DFT results

compound, space group, theory, result
InNi2Sc, P6_3/mmc, r2SCAN, field gradient Vzz (Sc) -1.63 ×10²¹ V/m²; field gradient's asymmetry (Sc) 0.00; quadrupole coupling size (Sc) 8.67 MHz; highest NQR line (Sc) 1.86 MHz; field gradient Vzz (Ni) -2.93 ×10²¹ V/m²; field gradient's asymmetry (Ni) 0.00
Hf3ZrBi4, Pmmn, r2SCAN+rVV10, field gradient Vzz (Zr) 6.91 ×10²¹ V/m²; field gradient's asymmetry (Zr) 0.06; quadrupole coupling size (Zr) 29.4 MHz; highest NQR line (Zr) 8.82 MHz